First-principles data

LAK on r²SCAN geometries run on amorphous InGaZnO4 with a low mass density of 5.53 g cm⁻³, Zn atom (bonded to 4 O; to 5 O without the defect; 2.65 Å from the defect) at an O vacancy holding one H (charge +1; as H on metal; the missing O was bonded to 1 Ga and 3 Zn; nearest metals Ga at 1.9 Å, Zn at 2.1 Å, Zn at 2.7 Å, Zn at 3.3 Å and Zn at 3.4 Å) (remark: such values missed their lab check; a learned potential made the glass) finished: zinc-67 quadrupolar coupling C_Q = 40.3 MHz